According to PBEsol, trigonal NiTeSe [P3m1, No. 156] (under uniaxial strain of +2% in the [0001] direction, other dimensions fixed) has a nearest-neighbor distance averaged over all atoms of 2.460 Å, a min. Se–1NN distance of 2.423 Å and a d_max from Se to its first coordination shell of 2.423 Å.
According to PBEsol, a nanosheet of GaAsSe2Te (fixed ScAsSe2Te cell) has a nearest-neighbor distance averaged over all atoms of 2.679 Å, a distance between the outermost atomic planes of 6.170 Å and a mean distance between the gallium site and the 6 closest atoms of 2.672 Å.
At the PBE level, orthorhombic Sn8S2Se3Te3 [Pmm2, No. 25] (fixed Pb8S2Se3Te3 cell) shows a nearest-neighbor distance averaged over all atoms of 2.861 Å and an average first-shell bond length around the Sn site of 3.152 Å.
At the PBEsol level, tetragonal ThPt2Si2 [I4/mmm, No. 139] (fixed ThNi2Si2 cell) shows a nearest-neighbor distance averaged over all atoms of 2.448 Å and a mean distance between the platinum site and the 4 closest atoms of 2.384 Å.